Calculated properties

the reaction CH3N(CH2)CH2C(CH2)O* → CH2N(CH2)CH2C(CH2)O* + H* on Cu(111) | RPBE//rev-vdW-DF2 | forward activation barrier from the adsorbed reactant: 0.80 eV
gas-phase InCl2⁺ production via e⁻ + InCl2(NiPr2) → InCl2⁺ + NiPr2 + 2e⁻ | r²SCAN-D4//ωB97X-D3(BJ) (remark: not checked against measurements) | thermochemical onset at 0 K: 10.38 eV
gas-phase reaction PF3 + H2O → PF2(OH) + HF | ωB97M-V//PBE0-D3(BJ) (remark: not checked against measurements; the barrier from the reactants' complex may be much higher) | one-step activation enthalpy at 298 K relative to the separated reactants: 131.8 kJ mol⁻¹ | one-step Gibbs free energy barrier at 298 K and 1 bar relative to the separated reactants: 175 kJ mol⁻¹ | one-step Gibbs free energy barrier at 500 K and 1 bar relative to the separated reactants: 204 kJ mol⁻¹ | one-step Gibbs free energy barrier at 700 K and 1 bar relative to the separated reactants: 233 kJ mol⁻¹
bare RuAl(110), surface Al atom (bonded to 6 Ru and 2 Al, and to O of the adsorbate; 0.1 Å above the adsorbate-free surface's top heavy atom) beside intact adsorbed acetic acid, coverage 1.00 per nm² | RPBE ΔSCF on r²SCAN+rVV10 geometries (remark: its lab check passed, but had no case like this; its calibration, in a metal, may not carry over) | binding energy of the Al 2p3/2 photoemission line (zero at the Fermi level, calibrated using one measured line): 72.37 eV
reaction Pt(CH3)2(CO)2(g) → Pt(s) + 2 CO(g) + 2 CH3(g) | ωB97M(2) with measured sublimation enthalpies (remark: the same calculation in ωB97M-V missed its lab check) | ΔH(298 K) of reaction: 3.36 eV
reaction Mo(N(CH3)2)4* + H* → Mo(N(CH3)2)3* + HN(CH3)2* on Si-terminated Mo3Si(110) | harmonic transition-state theory on rev-vdW-DF2 (remark: this method missed its lab check on barriers; an adsorbed state has a lower form, perhaps behind a barrier; the program warned about an electronic state; only an estimate, as no saddle converged) | log10 of the forward rate coefficient in s⁻¹ per surface site at 200 °C, for unit coverages of the reactants: 2.8 | log10 of the forward rate coefficient in s⁻¹ per surface site at 300 °C, for unit coverages of the reactants: 4.8 | log10 of the forward rate coefficient in s⁻¹ per surface site at 400 °C, for unit coverages of the reactants: 6.1
amorphous HfO2 with 6.7 OH per 100 Å² of surface, reaction [C6H6N]* + Hf(OtBu)4 → OtBu* + [C6H6N]Hf(OtBu)3 (Hf(OtBu)4 = tetrakis(tert-butoxo)hafnium) at a full inhibitor layer of aniline (bound by aniline + OH* → C6H6N* + H2O; 4.2 per nm²), less one molecule per cell,, 1.19 nm² of surface per supercell | ωB97M-V//r²SCAN+rVV10 (remark: not checked against measurements; an unconfirmed saddle; one patch of a glass that a learned potential made) | transition-state energy relative to the separated reactants: 0.15 eV
R-stacked bilayer H-MoTe2 in the AbA BcB configuration, planes listed from the bottom, A/B/C for anions, doped via symmetric top and back gates, Fermi-Dirac smearing of 300 K, coordinates frozen, lower vacuum potential subtracted from upper, both extrapolated to halfway between the outermost atoms | rev-vdW-DF2 (remark: the same calculation in r2SCAN+rVV10 missed its lab check) | step in electrostatic potential with 3×10¹³ excess electrons per cm²: -28.5 mV